DFT results

| formula | case | functional | remark | ⟨Z*aa⟩ of Ga [e] | average Ga Born charge Z* parallel to b [e] | mean Born effective charge Z*cc of Ga [e] | ⟨Z*aa⟩ of Ti [e] | average Ti Born charge Z* parallel to b [e] | mean Born effective charge Z*cc of Ti [e] |
|---|---|---|---|---|---|---|---|---|---|
| rutile TiO2 with 1 Ga for Ti and 1 Cl for O in 8 formula units | lowest arrangement found, stress-free, space group Cm, the ideal rutile cell's axes a ≤ b | PBEsol on r2SCAN+rVV10 geometries | not checked against measurements | 3.83 | 3.83 | 4.16 | 5.47 | 5.47 | 6.79 |
| rutile TiO2 with 2 Ti replaced by Ga and 1 oxygen vacancy in a supercell of 8 formula units | lowest-energy configuration found, (110) film under +2% biaxial strain, space group P1, ideal rutile axes with a ≤ b | PBEsol on r2SCAN+rVV10 geometries | not checked against measurements; for one orientation of the dopants | 3.16 | 3.29 | 4.02 | 5.34 | 5.60 | 6.46 |